DFT results

[N12] UNi2B2C (I4/mmm): density of states within about 0.4 eV of the Fermi level = 1.026 states/eV per atom, largest spin moment on one atom = 1.365 μB
[HSE06] Sc2In3YSb6 (P3m1): density of states within about 0.4 eV of the Fermi level = 0.323 states/eV per atom
[r2SCAN] Ta2Nb2MoP5 (P-6m2), P-6m2 order with 0% unlike pairs: density of states within about 0.4 eV of the Fermi level = 0.289 states/eV per atom, energy relative to the P-6m2 order with 13% unlike pairs = -2.834 meV/atom
[r2SCAN] Ti5PbSi2 (I4/mcm), lattice parameters set to Ti5GeSi2 values: density of states within about 0.4 eV of the Fermi level = 0.909 states/eV per atom
[AM05] FeAg2ZnO4 (P2/m), spins up-up-down: density of states within about 0.4 eV of the Fermi level = 0.416 states/eV per atom, spin polarisation near the Fermi level = -27.38 %, largest spin moment on one atom = 1.726 μB, energy relative to the parallel start = 3.609 meV per Fe atom
[BEEF-vdW] NaBa3Ta2O9 (P-3m1), +5.4% shear, axes [1-100] and [11-20]: density of states within about 0.4 eV of the Fermi level = 0.664 states/eV per atom
[r2SCAN] Ca3Fe2O5I2 (I4/mmm) (remark: doubtful: two programs disagree under PBEsol): density of states within about 0.4 eV of the Fermi level = 0.188 states/eV per atom
[PBEsol] Sr3Sc2O7 (I4/mmm), +1.5% (001) biaxial strain, out-of-plane dimension fixed: density of states within about 0.4 eV of the Fermi level = 0.918 states/eV per atom, energy relative to the unstrained cell = 4.927 meV/atom, mean in-plane stress, positive in tension = 3.813 GPa
[r2SCAN] Co5GaC2 (Immm), +1% equibiaxial strain in (001) (remark: doubtful: it relaxed to a cell whose proportions differ from the given one's by over 8%): density of states within about 0.4 eV of the Fermi level = 0.624 states/eV per atom, largest spin moment on one atom = 1.753 μB, energy relative to the unstrained cell = 1.459 meV/atom, mean in-plane stress, positive in tension = 2.642 GPa
[PBEsol] Pb3MgHg2Te6 (Cmmm), at 4 GPa: density of states within about 0.4 eV of the Fermi level = 0.277 states/eV per atom
[r2SCAN] Zn7S5Se2 (R-3m), external pressure of 4 GPa: density of states within about 0.4 eV of the Fermi level = 0.122 states/eV per atom
[LDA] InAl2NAs2 (P3m1), on the lattice of InGa2NAs2: density of states within about 0.4 eV of the Fermi level = 0.116 states/eV per atom